r2SCAN+rVV10 run on Cl-terminated Si(001)-(2×1) with rebonded SB steps, reaction SiCl2(g) + Cl* → SiCl3* (insertion in a surface bond) at a surface Si atom that is rebonded to a step, 4.73 nm² slab cell finished: interatomic distance of the newly created Si-Si bond in the reaction product = 2.34 Å, bond distance of the new Si-Cl bond in the product state = 2.03 Å